At the r2SCAN level, AuNbSb3Ta (I212121, #24) shows a mass density of 11.06 g/cm³, a mean NN distance of 2.852 angstrom, an a of 5.457 angstrom, a b of 5.458 angstrom, a c of 16.86 angstrom and an average of the 8 shortest interatomic distances from the Au site of 2.839 angstrom.